Computed values

Crystal, Symmetry, System, Theory, Result
SrAuBi, "P6₃/mmc, No. 194", "(101̄0) biaxial strain, ε = -0.5%", PBE, lowest ω_opt(Γ) (< 0 if imaginary) -28.47 cm^-1
Cd2Zn2S3Se, P3m1, -, PBEsol, lowest ω_opt(Γ) (< 0 if imaginary) 33.36 cm^-1
ordered GeZr₀.₅Ti₀.₅O₃, "P4mm, No. 99", -, PBE, lowest ω_opt(Γ) (< 0 if imaginary) -181.5 cm^-1; mean high-frequency relative permittivity 5.718; orientationally averaged refractive index in the long-wavelength limit 2.391; birefringence Δn (ne − no) -0.069
CsCl-type BeNi, -, "(001) biaxial strain, ε = +1.6%", PBEsol, lowest ω_opt(Γ) (< 0 if imaginary) 485.0 cm^-1